DFT results

cubic BaFeO3 [Pm-3m, #221] was studied in PBEsol+U, where its computed band gap equals 0.00 eV.
Within r2SCAN, Cu2Ga2SeTe3 [C2] (-3.6% biaxial strain in the (001) plane, other dimensions held) is found to have a computed band gap of 0.95 eV.
Hf3C2 [P-3m1, #164] was studied in TM, where its computed band gap equals 0.00 eV.
Within SCAN+rVV10, BaCo2Sb2 [Fmmm, #69] is found to have a computed band gap of 0.00 eV.
Hg3Zn4Te7 [I-4m2, #119] was studied in r2SCANh+SOC, where its computed band gap equals 0.84 eV.
Within GFN1-xTB (tight binding), Hf2TaNb5S12 [P1, #1] is found to have a computed band gap of 0.61 eV.
Within HSE06, zinc orthosilicate phase III ((010) in-plane biaxial strain of +0.5%) is found to have a computed band gap of 4.70 eV. In the lab, unstrained Zn2SiO4 (willemite, R-3) shows a band gap of 5.4 eV.
Y2Pt3Cu [R-3m, #166] (in the unit cell of Y2Ru3Cu) was studied in r2SCAN, where its computed band gap equals 0.00 eV.